Simulation summary

r2SCAN gives a neutral vacancy on the O sublattice in tetragonal Ba$_2$HfO$_4$ [I4/mmm, No. 139] (O-rich chemical potentials) a formation energy of 6.70 eV.